{"compound": "Pt4Ga3Ge4", "space_group": "R-3m, rhombohedral", "system": "point defect H_i", "method": "r2SCAN meta-GGA", "remark": "in a cell of 33 atoms", "H binding energy (one added atom) [eV]": -1.05, "relaxation volume of one H interstitial [Å³]": 4.4}
{"compound": "β-Mn-type Mo3Al2C", "system": "point defect H_i", "method": "r2SCAN meta-GGA", "H binding energy (one added atom) [eV]": -0.63, "relaxation volume of one H interstitial [Å³]": 3.6, "change in the cell's net magnetic moment due to a single hydrogen interstitial [Bohr magnetons]": 0.00}
{"compound": "LiAu14Zn10In3", "space_group": "P1", "system": "interstitial H", "method": "r2SCAN meta-GGA", "H binding energy (one added atom) [eV]": -0.69, "relaxation volume of one H interstitial [Å³]": 2.6, "change in the cell's net magnetic moment due to a single hydrogen interstitial [Bohr magnetons]": 0.00}
{"compound": "rhombohedral SmAlO3", "system": "point defect H_i", "method": "r2SCAN meta-GGA", "remark": "4f moments left out", "H binding energy (one added atom) [eV]": -3.57, "relaxation volume of one H interstitial [Å³]": 4.4, "change in the cell's net magnetic moment due to a single hydrogen interstitial [Bohr magnetons]": 1}
{"compound": "Co8N", "space_group": "Fm-3m, cubic", "system": "point defect H_i", "method": "r2SCAN meta-GGA", "H binding energy (one added atom) [eV]": -0.35, "relaxation volume of one H interstitial [Å³]": 2.7, "change in the cell's net magnetic moment due to a single hydrogen interstitial [Bohr magnetons]": -0.61, "drop in the cell's total magnetization with one H atom added [Bohr magnetons]": 0.61}
{"compound": "Ni2Pd4Pt3", "space_group": "I4/mmm, tetragonal", "system": "point defect H_i", "method": "r2SCAN meta-GGA", "H binding energy (one added atom) [eV]": 0.08, "relaxation volume of one H interstitial [Å³]": 3.6, "change in the cell's net magnetic moment due to a single hydrogen interstitial [Bohr magnetons]": -1.2, "drop in the cell's total magnetization with one H atom added [Bohr magnetons]": 1.20}
{"compound": "Ca6Mg23", "space_group": "Fm-3m, cubic", "system": "point defect H_i", "method": "DFT (PBEsol)", "H binding energy (one added atom) [eV]": 0.56, "relaxation volume of one H interstitial [Å³]": -9.8, "change in the cell's net magnetic moment due to a single hydrogen interstitial [Bohr magnetons]": 0.00}
{"compound": "LaRu3Rh3As4", "space_group": "P-6m2", "system": "interstitial H", "method": "DFT-LDA", "H binding energy (one added atom) [eV]": -0.20, "relaxation volume of one H interstitial [Å³]": 2.7, "change in the cell's net magnetic moment due to a single hydrogen interstitial [Bohr magnetons]": 0.00}
{"compound": "LiY6Mg22", "space_group": "R3m", "system": "interstitial H", "method": "r2SCAN meta-GGA", "H binding energy (one added atom) [eV]": 0.98, "relaxation volume of one H interstitial [Å³]": -0.1, "change in the cell's net magnetic moment due to a single hydrogen interstitial [Bohr magnetons]": 0.00}
{"compound": "TiWC2", "space_group": "I4_1/amd, tetragonal", "system": "point defect H_i", "method": "r2SCAN meta-GGA", "remark": "in a cell of 16 atoms", "H binding energy (one added atom) [eV]": -1.69, "relaxation volume of one H interstitial [Å³]": 4.2}
{"compound": "antifluorite Mg2Sn", "system": "point defect H_i", "method": "r2SCAN meta-GGA", "remark": "may include the filling of a band", "H binding energy (one added atom) [eV]": -1.07}
{"compound": "Ni2GaSi3", "space_group": "Pn-3m, cubic", "system": "point defect H_i", "method": "revTPSS", "remark": "in a cell of 12 atoms", "H binding energy (one added atom) [eV]": -1.42, "relaxation volume of one H interstitial [Å³]": 3.6}